Q: What does r²SCAN+rVV10 give for Si dangling-bond defect backed by Ge, O and Si, one each, near the interface of HfO2/SiO2 on Si0.75Ge0.25(001) strained to Si (0.6 Å into the Si0.75Ge0.25 from interface 1, the upper (001) face of Si0.75Ge0.25 against SiO2, total charge 0, reaction: Si• + NH3 → Si-NH2 + H) (remark: one path at one site in one model; the bonds that change differ from those named; the released atom ends up bonded, not free; not checked against measurements)?
A: The energy of the transition state with respect to the neutral dangling bond plus free NH3 is 0.04 eV.

Task: estimate the HISS result for a Si-centred dangling bond with O₂Si back-bonds near the interface of SiO2 on Si(001), model #2 (0.9 Å into the amorphous SiO2 from interface 1, total charge 0, reaction: Si• + NH3 → Si-NH2 + H) (remark: one path at one site in one model; the bonds that change differ from those named; the released atom ends up bonded, not free; not checked against measurements).
Answer: energy of the transition state with respect to the neutral dangling bond plus free NH3 0.84 eV